According to HSE, the (11-1) surface of CoPO3F·3H2O (P-1) (ending in 2 O over 2 H, from the bulk band edges) has a conduction band minimum below the vacuum level of 2.8 eV. At the r²SCAN+rVV10 with HSE06 band edges level, a V_Se center in zincblende MgSe shows an E_ZPL (hole capture, initial charge +1) of 1.92 eV, a relaxation energy for hole capture in charge state +1 of 1.19 eV, an average vibrational quantum for hole capture by a center of charge +1 of 23 meV, a lower limit of the Huang-Rhys parameter for hole capture at q = +1 of 51.0, a classical activation energy for non-radiative capture of a hole by the defect with charge +1 of 0.11 eV and a peak photon energy emitted if hole capture by the +1 charge state is radiative of 0.73 eV. According to r²SCAN+rVV10 with HSE06 band edges, Se vacancy in GaSe (P-6m2) (site 2g at 0 0 0.35) has an unpaired-spin count for q = 0 of 0.00, an unpaired-spin count for q = -1 of 1 and an unpaired-spin count for q = -2 of 0.00. At the r²SCAN+rVV10 level, the (010) surface of Bi3GaS6 (Cmc21) (ending in 2 S over S and 3 Bi) shows an E_surf of 0.5 J/m^2. At the r²SCAN level, the theta-CuGa2 (001) surface (Ga-terminated, with Cu beneath) shows a mean of the two principal surface stresses (tension positive) of 2.2 N/m. At the r²SCAN+rVV10 level, AlAuS2 (C2/c) shows a layer thickness d (between outermost atomic centres) of 2.55 angstrom, an interlayer spacing in the crystal of 5.12 angstrom and a minimum interatomic separation between neighbouring layers of 3.53 angstrom. At the r²SCAN level, the Au2GaY (10-10) surface (P63/mmc) (terminated by half a plane of Ga, with YAu2 beneath) shows an E_surf of 1.2 J/m^2. At the r²SCAN with HSE06 band edges level, interstitial N in Ca3Al2N4 (C2/c) shows a spectral width of the emission at room temperature (e⁻ capture, initial q = 0) of 0.63 eV.